First-principles data

At the PET-OMat-S (machine-learned potential) level, C15 Al2Ca (space group No. 227) shows a ΔEf of -0.33 eV atom⁻¹. When it is measured, the formation enthalpy is -100 kJ/mol, or -0.346 eV/atom.

At the GFN1-xTB (tight binding) level, hexagonal MoWS2Se2 (space group No. 187) (-1% uniaxial deformation along [1-100]) shows a ΔE vs. the undeformed cell of 0.939 meV per atom and a uniaxial stress σ (positive in tension) of -1.652 GPa.

According to RPBE, orthorhombic PdSi ((001) plane strained biaxially by +1.5%) has a computed band gap of 0.00 eV. As measured, unstrained PdSi (B31, Pnma) has a band gap of 0 eV (a metal, no gap).

At the GGA-PBE level, Fe2CoNi (space group P3m1) shows a volume of 11.4 Å^3/atom.

At the GGA-PBEsol level, cubic PbCsF3 (space group No. 221) (-0.75% uniaxial deformation along [001]) shows a hole eff. mass (directional harmonic avg.) of 0.314 m0, a ΔE vs. the undeformed cell of -0.190 meV per atom and a uniaxial stress σ (positive in tension) of -0.789 GPa.

According to GGA-PBEsol, trigonal Al2GaIn3N6 (space group No. 156) ((11-20) plane strained biaxially by -1.2%) has a me* of 0.12 m0.

According to GGA-PBEsol, TiNb (space group Cmmm) has a D(E) averaged from about 0.4 eV below to about 0.4 eV above EF of 1.618 states/eV per atom.

According to PET-OMat-S (machine-learned potential), monoclinic Ni2Pt2GeSi3 (space group No. 6) (+2% uniaxial deformation along [100]) has a ΔE vs. the undeformed cell of 1.816 meV per atom and a uniaxial stress σ (positive in tension) of 2.142 GPa.

At the GGA-PBE level, orthorhombic Ga6Co6Y (space group No. 71) shows a ΔEf of -0.33 eV atom⁻¹.

At the GGA-PBE level, beta-Si3N4 (+2.25% uniaxial deformation along [0001]) shows a ΔE vs. the undeformed cell of 7.773 meV per atom and a uniaxial stress σ (positive in tension) of 10.33 GPa.

At the r2SCAN meta-GGA level, monoclinic Ni3CoGeSi3 (space group No. 6) ((001) plane strained biaxially by -1%) (remark: doubtful: the average over energy may be far from the value at the Fermi level itself, and can even change the other way) shows a D(E) averaged from about 0.2 eV below to about 0.2 eV above EF of 0.260 states/eV per atom.

At the GGA-PBE level, hexagonal Ni3La7 (space group No. 186) shows a ΔEf of -0.23 eV atom⁻¹.

According to GGA-PBE, tetragonal SnCsI2Br (space group No. 123) (biaxially strained by +2.4% in the (001) plane, cell otherwise fixed) (remark: doubtful) has a ΔE vs. the undeformed cell of 6.509 meV per atom.

At the GGA-PBE level, tetragonal Al2Co4NbTi (space group No. 115) ((001) plane strained biaxially by -0.5%) shows a lattice strain perpendicular to the (001) planes of 0.533 %.

At the revPBE+D3(BJ) level, InAlPAs (space group P3m1) shows a lowest Γ-point phonon frequency excluding acoustic modes (imaginary reported as negative) of 58.03 cm⁻¹.

According to PBE+D3(BJ), alpha-SnO (space group No. 129) ((100) plane strained biaxially by +0.8%) has a D(E) averaged from about 0.2 eV below to about 0.2 eV above EF of 0.032 states/eV per atom, a ΔE vs. the undeformed cell of 0.066 meV per atom and a ⟨σ∥⟩ (tension positive) of 0.244 GPa.